{"compound": "gas-phase dissociation HfCpCl3⁻ → HfCl3 + Cp⁻", "method": "ωB97M-V//ωB97X-D3(BJ)", "remark": "not checked against measurements", "dissociation energy at 0 K [eV]": 3.48}
{"compound": "the gas-phase dissociation AlH(OtBu)⁺ (rearranged) → Al(OtBu) + H⁺", "method": "ωB97M-V//ωB97X-D3(BJ)", "remark": "not checked against measurements", "dissociation energy at 0 K [eV]": 8.27}
{"compound": "gas-phase dissociation BMe3(AsH3)⁺ → BMe2(AsH3) + CH3⁺", "method": "ωB97M-V//ωB97X-D3(BJ)", "remark": "not checked against measurements", "dissociation energy at 0 K [eV]": 4.81}
{"compound": "the gas-phase dissociation FeBr2(CO)2⁺ → FeBr(CO)2⁺ + Br", "method": "ωB97M-V//ωB97X-D3(BJ)", "remark": "not checked against measurements; a ground state's spin is unsure", "dissociation energy at 0 K [eV]": 1.49}
{"compound": "gas-phase dissociation Y(iPr-fmd)⁺ → Y + iPr-fmd⁺ (rearranged)", "system": "iPr-fmd: N,N'-diisopropylformamidinato", "method": "ωB97M-V//ωB97X-D3(BJ)", "remark": "not checked against measurements; an atom's spin-orbit lowering may be too small", "dissociation energy at 0 K [eV]": 5.20}
{"compound": "unimolecular decomposition of the free SiF3I cation to I + SiF3⁺", "method": "ωB97M-V//ωB97X-D3(BJ)", "remark": "not checked against measurements", "dissociation energy at 0 K [eV]": 2.12}
{"compound": "breakup of the free negative ion NbCl2⁻ into NbCl and Cl⁻ fragments", "method": "ωB97M-V//ωB97X-D3(BJ)", "remark": "not checked against measurements; a ground state's spin is unsure", "dissociation energy at 0 K [eV]": 2.89}
{"compound": "gas-phase dissociation InH3(NHMe2)⁺ (in loosely held pieces) → InH3 + HNMe2⁺", "method": "ωB97M-V//ωB97X-D3(BJ)", "remark": "not checked against measurements", "dissociation energy at 0 K [eV]": 1.57}
{"compound": "the gas-phase dissociation HfF4(AsH3)⁻ → HfF4⁻ + AsH3", "method": "ωB97M-V//ωB97X-D3(BJ)", "remark": "not checked against measurements", "dissociation energy at 0 K [eV]": 0.15}
{"compound": "the gas-phase dissociation CrO2Br2⁺ (rearranged) → CrO2Br + Br⁺", "method": "ωB97M-V//ωB97X-D3(BJ)", "remark": "not checked against measurements; unsure, as CCSD(T) disagrees; the double hybrid and the other functionals disagree", "dissociation energy at 0 K [eV]": 3.16}
{"compound": "gas-phase dissociation n-C3F7OCF=CF2⁻ → n-C3F7 + CF2CFO⁻", "system": "parent molecule: perfluoro(propyl vinyl ether)", "method": "ωB97M-V//ωB97X-D3(BJ)", "remark": "not checked against measurements", "dissociation energy at 0 K [eV]": 0.57}
{"compound": "the gas-phase dissociation Ti(OMe)3(SMe)⁻ → Ti(OMe)2(SMe) + OCH3⁻", "method": "ωB97M-V//ωB97X-D3(BJ)", "remark": "not checked against measurements", "dissociation energy at 0 K [eV]": 3.49}
{"compound": "breakup of the free negative ion BrF5⁻ into BrF4 and F⁻ fragments", "method": "ωB97M-V//ωB97X-D3(BJ)", "remark": "not checked against measurements", "dissociation energy at 0 K [eV]": 2.78}
{"compound": "gas-phase fragmentation [Ir(CO)(NO)]⁺ → [Ir(CO)]⁺ + NO", "method": "ωB97M-V//ωB97X-D3(BJ)", "remark": "not checked against measurements; unsure, as CCSD(T) disagrees; the double hybrid and the other functionals disagree", "dissociation energy at 0 K [eV]": 2.07}
{"compound": "gas-phase dissociation HCOOMe⁻ (in loosely held pieces) → CH3OCO⁻ + H", "system": "parent molecule: methyl formate", "method": "ωB97M-V//ωB97X-D3(BJ)", "remark": "not checked against measurements; the ion is at best metastable", "dissociation energy at 0 K [eV]": 2.64}
{"compound": "gas-phase dissociation AlMe2(OAc)⁻ → AlMe(OAc) + CH3⁻", "method": "ωB97M-V//ωB97X-D3(BJ)", "remark": "not checked against measurements; the ion is at best metastable", "dissociation energy at 0 K [eV]": 3.46}
{"compound": "gas-phase dissociation SiCl2(OSiMe3)⁺ → SiCl2⁺ + OSiMe3", "method": "ωB97M-V//ωB97X-D3(BJ)", "remark": "not checked against measurements", "dissociation energy at 0 K [eV]": 6.49}
{"compound": "gas-phase dissociation Se(OH)(OiPr)⁻ → Se(OH) + OiPr⁻", "method": "ωB97M-V//ωB97X-D3(BJ)", "remark": "not checked against measurements", "dissociation energy at 0 K [eV]": 1.46}
{"compound": "gas-phase dissociation NiF(dmamp)⁻ → Ni(dmamp) + F⁻", "system": "dmamp: 1-dimethylamino-2-methyl-2-propoxo", "method": "ωB97M-V//ωB97X-D3(BJ)", "remark": "not checked against measurements", "dissociation energy at 0 K [eV]": 2.78}
{"compound": "unimolecular decomposition of the free SiF3(OAc) cation to F + SiF2(OAc)⁺", "method": "ωB97M-V//ωB97X-D3(BJ)", "remark": "not checked against measurements", "dissociation energy at 0 K [eV]": 2.62}
{"compound": "gas-phase dissociation BMe(NMe2)⁺ → BMe + NMe2⁺", "method": "ωB97M-V//ωB97X-D3(BJ)", "remark": "not checked against measurements; a ground state's spin is unsure; the ion is taken intact, though it has a lower isomer", "dissociation energy at 0 K [eV]": 7.31}
{"compound": "gas-phase dissociation CH3CF=CH2⁺ → CH2CFCH2 + H⁺", "system": "parent molecule: 2-fluoropropene", "method": "ωB97M-V//ωB97X-D3(BJ)", "remark": "not checked against measurements", "dissociation energy at 0 K [eV]": 7.84}
{"compound": "the gas-phase dissociation ScCl2(OiPr)⁻ → ScCl(OiPr)⁻ + Cl", "method": "ωB97M-V//ωB97X-D3(BJ)", "remark": "not checked against measurements", "dissociation energy at 0 K [eV]": 5.47}
{"compound": "unimolecular decomposition of the free PbCl4 cation to Cl + PbCl3⁺", "method": "ωB97M-V//ωB97X-D3(BJ)", "remark": "not checked against measurements", "dissociation energy at 0 K [eV]": 0.74}
{"compound": "gas-phase dissociation GaMe(NH2)⁺ → GaMe⁺ + NH2", "method": "ωB97M-V//ωB97X-D3(BJ)", "remark": "not checked against measurements", "dissociation energy at 0 K [eV]": 3.64}
{"compound": "gas-phase dissociation AlCl2(StBu)⁺ → AlCl2⁺ + StBu", "method": "ωB97M-V//ωB97X-D3(BJ)", "remark": "not checked against measurements", "dissociation energy at 0 K [eV]": 2.71}
{"compound": "gas-phase dissociation SiMe2(SMe)⁺ → SiMe2 + SMe⁺", "method": "ωB97M-V//ωB97X-D3(BJ)", "remark": "not checked against measurements", "dissociation energy at 0 K [eV]": 5.85}
{"compound": "gas-phase dissociation BMe2(PH3)⁺ → BMe2 + PH3⁺", "method": "ωB97M-V//ωB97X-D3(BJ)", "remark": "not checked against measurements", "dissociation energy at 0 K [eV]": 5.25}
{"compound": "the gas-phase dissociation Hf(CH2SiMe3)Cl3⁻ → HfCl3⁻ + CH2SiMe3", "method": "ωB97M-V//ωB97X-D3(BJ)", "remark": "not checked against measurements", "dissociation energy at 0 K [eV]": 3.09}
{"compound": "unimolecular decomposition of the free WO2H cation to H + WO2⁺", "method": "ωB97M-V//ωB97X-D3(BJ)", "remark": "not checked against measurements", "dissociation energy at 0 K [eV]": 3.06}
{"compound": "splitting of Bi(OH)2⁺ in vacuum into neutral Bi(OH) and the OH cation", "method": "ωB97M-V//ωB97X-D3(BJ)", "remark": "not checked against measurements", "dissociation energy at 0 K [eV]": 8.17}
{"compound": "gas-phase dissociation Zr(NH2)2(NMe2)2⁻ → Zr(NH2)2(NMe2)⁻ + NMe2", "method": "ωB97M-V//ωB97X-D3(BJ)", "remark": "not checked against measurements; more diffuse functions might bind the anion more; the ion is at best metastable", "dissociation energy at 0 K [eV]": 3.12}